Calculations on Sn₂CdBi₂ (I4/mmm) with GGA-PBEsol yield an average volume per atom of 29.3 Å³/atom.